Simulation summary

## Zr3AlC (Pm-3m)
DFT (PBEsol) results
Poisson's ratio (Voigt–Reuss–Hill average): 0.249
aggregate compressional wave velocity V<sub>P</sub>: 6.738 km/s
speed of sound (shear waves, polycrystal): 3.893 km/s
elastic-constant Debye temperature T<sub>D</sub>: 491.4 K